First-principles data

formula  symmetry  method  remark  result
Ba2NdSbO6  Fm-3m  DFT-r2SCAN  -  modulus of elasticity in shear 69.8 GPa; Young modulus 179 GPa; Poisson's ratio 0.28; theoretical density 6.65 g cm⁻³; bulk modulus of elasticity 137 GPa; universal elastic anisotropy (A_U) 0.61
CsPb2IF4  P4/mmm, #123  r2SCAN + SOC  -  valence-band spin splitting 0.00 meV; spin-splitting parameter α of the valence band 0.00 eV Å; spin splitting Δ_CB 0.00 meV; linear spin-splitting coefficient of the conduction band 0.00 eV Å
NaLuGeO4  Pnma  DFT-r2SCAN  -  5d orbital population per Lu atom (occupied states) 1.1; centroid of the occupied Lu 5d PDOS (E_VBM = 0) -2.46 eV; 4f orbital population per Lu atom (occupied states) 14; centroid of the occupied Lu 4f PDOS (E_VBM = 0) -1.37 eV; 4s orbital population per Ge atom (occupied states) 0.5; centroid of the occupied Ge 4s PDOS (E_VBM = 0) -6.32 eV
CsAuGa2  Cmcm  DFT-r2SCAN  -  Au 5d projected DOS at the Fermi level (states/eV per Au atom) 0.12; Ga 4s projected DOS at the Fermi level (states/eV per Ga atom) 0.088; Ga 4p projected DOS at the Fermi level (states/eV per Ga atom) 0.68
Y6BiSb3Te2  C2/m, #12  r2SCAN+rVV10  -  plasma energy ħω_p 3.82 eV; root-mean-square Fermi velocity 7.51 ×10⁵ m/s; product of resistivity and mean free path 25.8 ×10⁻¹⁶ Ω m²; minimum plasma frequency 3.67 eV; largest principal value of ω_p 3.93 eV; product of resistivity and electron mean free path along the most favourable axis 24.5 ×10⁻¹⁶ Ω m²
TiRuRhZn  P4mm  DFT-r2SCAN  -  3d orbital population per Ti atom (occupied states) 2.7; centre of gravity of the occupied Ti 3d states with respect to the Fermi energy -2.36 eV; 4d orbital population per Ru atom (occupied states) 7.6; centre of gravity of the occupied Ru 4d states with respect to the Fermi energy -2.09 eV; 4d orbital population per Rh atom (occupied states) 8.5; centre of gravity of the occupied Rh 4d states with respect to the Fermi energy -2.58 eV
RbLiCuF6  Imma, #74  DFT-r2SCAN  -  maximum spin moment within an atomic sphere 0.61 μB; energy difference E_non-AM − E_AM between the most stable non-altermagnetic and altermagnetic orders -3.1 meV per magnetic atom
KBaSiO3(OH)  P2_1, #4  r2SCAN shifted to the HSE06 gap  -  RI (589 nm, ⊥ bc plane) 1.63; b-axis refractive index at 589 nm 1.64; real part of the refractive index for E ∥ c at 589 nm 1.64
Tl3Ce3TiS8  R-3m, #166  r2SCAN+rVV10  -  mean Tl Bader volume 30.9 Å³; mean Ce Bader volume 20.4 Å³; mean Ti Bader volume 9.5 Å³; mean S Bader volume 30.2 Å³
BiIn2GaSe6  C2/c  r2SCAN+rVV10 shifted to the HSE06 gap  -  real part of the refractive index at 589 nm with the electric field 45° off the a axis 3.30; b-axis refractive index at 589 nm 3.38; refractive index (589 nm, 23° from c) 3.63
KNb5O13  Pbcm  DFT-r2SCAN  -  nearest-neighbour bond length d(Nb–O) 1.86 Å; nearest-neighbour bond length d(K–O) 2.72 Å
BaAg2TiO4  I222, #23  DFT-r2SCAN  -  valence-band separation E_v1 − E_v2 1.23 eV
La2PdPt4As3  P-4m2, #115  DFT-r2SCAN  -  σ_abs/V for a small spherical nanoparticle in water at λ = 400–700 nm 15 μm²/μm³; σ_abs/V for a small spherical nanoparticle in water at λ = 700–1350 nm 6.4 μm²/μm³
Mg3AgZn2  P4/mmm  DFT-r2SCAN  -  L* (CIELAB colour) 93; redness (a*) 3; CIE b* -2; CIELAB chroma C* 4
Ba3Pt4Bi4  Immm, #71  r2SCAN+rVV10  metallic, and in good metals electrons carry most of the heat  bulk modulus divided by modulus of rigidity 4.22; v_l 2.93 km/s; shear sound velocity 1.24 km/s; average sound velocity 1.41 km/s; Debye characteristic temperature 137 K; minimum lattice thermal conductivity 0.32 W/(m K)
Y2CoIrAl4  Amm2, #38  DFT-r2SCAN  -  incompressibility 100 GPa